Computed values

With LDA, we obtain for cubic K2MgZnF6 [#225] a mixing energy relative to KZnF3 and KMgF3 in the Pm-3m structure of 6.704 meV per atom.